Calculated properties

formula	space group	system	method	remark	result	experiment
LuTaS4	C2/c	-	HSE	-	calculated smallest direct gap 1.397 eV	-
Mg₂TaN₃	C2/m	-	GGA-PBEsol	-	electron effective mass 0.38 m_e	-
wurtzite ZnO	P63mc	-0.5% uniaxial strain along [1-100]	PET-OMAD-S+D3(BJ) (machine-learned potential)	-	lowest optical phonon at the zone centre (negative if imaginary) 82.06 cm⁻¹; mean lattice thermal conductivity at 300 K 31.00 W/(m K); lattice thermal conductivity across the c axis at 300 K 30.27 W/(m K); lattice thermal conductivity along the c axis at 300 K 32.47 W/(m K); mean lattice thermal conductivity at 300 K with a single isotope of each element 33.69 W/(m K)	unstrained ZnO (P63mc): thermal conductivity = 54 W/(m K) (single crystal, along c, 300 K); unstrained ZnO (wurtzite, P63mc): thermal conductivity = 60 W/(m K) (300 K), thermal conductivity = 60 W/(m K) (in the basal plane)
LaPdGe₂Si	I4mm	-	AM05	without LO-TO splitting	highest zone-center phonon 353 cm-1	-
MgSeO₄	I4̄	-	MACE-MPA-0+D3(BJ) (machine-learned potential)	-	formation energy -1.55 eV/atom	MgSeO4 (phase not stated): formation enthalpy = -968.51 kJ/mol (298 K)
NbS₂Cl₂	C2/m	-	SG4	-	calculated band gap 1.38 eV	band gap = 1.89 eV (single crystal, 298 K, indirect, optical absorption)
Pb₃HfTi₂O₉	P4mm	-	GGA-PBEsol	-	hole mass (harmonic mean over directions) 0.498 m_e; shear modulus (Hill average) 33.74 GPa; Young's modulus (Hill average) 91.96 GPa; elastic constant C11 247.8 GPa; elastic constant C12 100.3 GPa	-
TiMo₃S₂Se₆	P3m1	-	r2SCAN+D3(BJ)	-	lattice constant a 3.305 Å; lattice constant c 25.52 Å; density 6.010 g/cm³; mean distance to the nearest neighbour 2.491 Å; shortest distance from Ti to its first shell of neighbours 2.515 Å; longest distance from Ti to its first shell of neighbours 2.521 Å	-